With B1WC, we obtain for the point defect Pb_Si (next to 3 Ge and 1 Sn) in trigonal Sn5Ge4Si3 (P3m1) (1 in 9) (remark: doubtful) a computed largest spacing between adjacent energy levels near the Fermi level of 0.211 eV and a computed E_gap (HOMO-LUMO) of 0.211 eV.
Calculations on the point defect Pd_Si in trigonal magnesium orthosilicate (P-3m1) (1 in 6) with DFT-HSE06 (remark: doubtful) yield a computed largest spacing between adjacent energy levels near the Fermi level of 3.379 eV. As measured, undoped Mg2SiO4 (forsterite, Pnma) has a band gap of 8.8 eV (298 K, approximate value).